Calculated properties

compound  symmetry  case  functional  remark  Seebeck coefficient α for a doping density of 1e+18/cm³ at 600 K [μV/K]  Seebeck coefficient α for a doping density of 1e+19/cm³ at 600 K [μV/K]  Seebeck coefficient α for a doping density of 1e+20/cm³ at 600 K [μV/K]  Seebeck coefficient α for a doping density of 1e+21/cm³ at 600 K [μV/K]
YVO$_2$(SeO$_3$)$_2$  Aem2  n-type conduction  r²SCAN + spin-orbit coupling  -  -756  -558  -359  -152
1T-platinum disulfide  P$\bar{3}$m1  p-type transport  HSE06 + spin-orbit coupling  -  678  480  284  104
BaSr2AlO4F  I4/mcm  electrons  HSE06 + spin-orbit coupling  -  -601  -406  -234  -92
argyrodite Li$_6$O(PO$_4$)Cl  -  p-type transport  r²SCAN + spin-orbit coupling  The holes are so heavy that they may hop rather than move in bands, which the calculation assumes  960  762  564  366
silica  Cc  p-type transport  r²SCAN + spin-orbit coupling  -  802  603  405  207
Ga$_2$SiTe  I$\bar{4}$2d  p-type transport  r²SCAN + spin-orbit coupling  The undoped crystal's own electrons and holes change the coefficient by 10 μV/K or more up to 10¹⁸ per cm³ at 900 K, and the second set's often at heavier doping and lower temperature too. Those values hang on the gap, and on giving electrons and holes the same relaxation time. r2SCAN usually makes a gap too narrow. HSE06 gives these bands a gap of 1.28 eV  528  335  169  70
MgB2C2  Cmce  holes  r²SCAN + spin-orbit coupling  The undoped crystal's own electrons and holes change the coefficient by 10 μV/K or more up to 10¹⁸ per cm³ at 900 K, and the second set's often at heavier doping and lower temperature too. Those values hang on the gap, and on giving electrons and holes the same relaxation time. r2SCAN usually makes a gap too narrow. HSE06 gives these bands a gap of 1.85 eV  691  493  300  133
K3BAs2  C2/c  holes  HSE06 + spin-orbit coupling  -  621  424  238  101